First-principles data

formula	space group	experiment	theory	remark	bulk modulus [GPa]
Cd4S4SeZn	R3m	-	Stillinger-Weber (force field)	-	64
Au2GeS4Zn	Pmn2_1	-	PET-OMAD-S (machine-learned potential)	-	40
Au2CsRbS4	P4/m	-	DFT-PBEsol	-	26
C8Ge4SiSn3	Fmm2	-	DFT-PBEsol	-	168
AsGa4In4N7	Pm	-	PET-OMAD-S (machine-learned potential)	-	126
Au7Ca3Pd2	C2/m	-	DFT-PBEsol	doubtful: it relaxed to a cell whose proportions differ from the given one's by over 8%	112
Ga2O6Sr3	I4/mmm	-	SevenNet-l3i5 (machine-learned potential)	-	109
SrMg5In6	Cmmm	-	DFT-PBEsol	-	40
Al5CoCuNiPt2	Amm2	-	DFT-r2SCAN	-	172
Mg2Cd2S3Te	R3m	-	DFT-PBEsol	-	52
Ba2S3Se3Y4	C2/m	-	SevenNet-l3i5 (machine-learned potential)	-	63
Ni2PdSn4	R-3m	-	MACE-MPA-0 (machine-learned potential)	-	88
Co6Ti5Zn	Immm	-	PET-OMat-S (machine-learned potential)	-	153
Ag14CoNi	Cmmm	-	PET-OMat-S (machine-learned potential)	-	96
CoCu3Ni3	Imm2	-	PET-OMat-S (machine-learned potential)	-	175
AlCo2Mg	I4/mmm	-	SevenNet-l3i5 (machine-learned potential)	-	148
C7Cr3Ta4	R3	-	DFT-PBEsol	-	282
AlAs2B6InSb6	Fmm2	-	MACE-MPA-0 (machine-learned potential)	-	96
Na2Cd2AsP	P-4m2	-	DFT-PBEsol	-	48
CdNaP	F-43m	-	PET-MAD-S 1.6 (machine-learned potential)	-	48
Sr2SH2	P-3m1	-	DFT-r2SCAN	-	43
CoNi2Zn	R-3m	-	MACE-MPA-0 (machine-learned potential)	-	174
GaAl4As2Sb3	R3m	-	MACE-MPA-0+D3(BJ) (machine-learned potential)	-	66
FeAu4	I4/mmm	-	DFT-PBEsol	-	173
ScAlO3 perovskite	Pnma	bulk modulus 218 GPa (orthorhombic perovskite, 298 K)	DFT-PBEsol	-	219
Al3GaS4Se4Zn2	P222	-	SevenNet-l3i5 (machine-learned potential)	-	47
B3AlNP3	Amm2	-	GFN1-xTB (tight binding)	-	139
F3Li3O3W	R3	-	PET-MAD-S 1.6 (machine-learned potential)	-	66
NbO14Sb3Sr4	Cm	-	SevenNet-l3i5 (machine-learned potential)	-	119
Y5TeSe5	C2/m	-	SevenNet-0 (machine-learned potential)	-	64
Cd3SSe2TeZn	Amm2	-	DFT-PBEsol	-	51
NiPt2Ru3	P3m1	-	SevenNet-l3i5 (machine-learned potential)	-	268